At the PET-MAD-S 1.6+D3(BJ) (machine-learned potential) level, Cd2Hg3Te5 in R3m shows a bulk modulus B of 41 GPa.